{"compound": "Zr₄ZnN₅", "space_group": "P2/m, No. 10", "method": "r²SCAN-L", "formation enthalpy [eV per atom]": -1.49}
{"compound": "ScPaS4", "space_group": "C2/m", "method": "rev-vdW-DF2", "formation enthalpy [eV per atom]": -1.75}
{"compound": "Na₃SbTe₃", "space_group": "P2₁3, No. 198", "method": "r²SCAN+rVV10", "formation enthalpy [eV per atom]": -0.77}
{"compound": "Mo₂W₂NbAs₄", "space_group": "P4/m, No. 83", "method": "r²SCAN+rVV10", "formation enthalpy [eV per atom]": -0.29}
{"compound": "Rh₅In₄AgLi₂F₃₀", "space_group": "P3̄, No. 147", "method": "r2SCAN", "formation enthalpy [eV per atom]": -2.26}
{"compound": "WO(PO4)F", "space_group": "Cmcm", "method": "HSE06+D3", "formation enthalpy [eV per atom]": -2.18}
{"compound": "Mn₄Mg₃₅GeO₄₀", "space_group": "C2/m, No. 12", "method": "r²SCAN+U", "formation enthalpy [eV per atom]": -2.86}
{"compound": "V4Au2C3", "space_group": "P-6m2", "method": "r2SCAN", "formation enthalpy [eV per atom]": -0.47}
{"compound": "Na₂Sr₄O₁₀", "space_group": "C2/m, No. 12", "method": "r2SCAN", "formation enthalpy [eV per atom]": -1.81}
{"compound": "Mo₂Be₂Mg₃N₆", "space_group": "P3̄m1, No. 164", "method": "r2SCAN", "formation enthalpy [eV per atom]": -1.12}
{"compound": "beryllium aluminate", "space_group": "Pmma, No. 51", "method": "r2SCAN", "formation enthalpy [eV per atom]": -3.11, "measured": "BeAl2O4 (chrysoberyl, Pnma): formation enthalpy -2300.8 kJ/mol (298.15 K)"}
{"compound": "SnICl", "space_group": "Pca21", "method": "r²SCAN+rVV10", "formation enthalpy [eV per atom]": -0.86}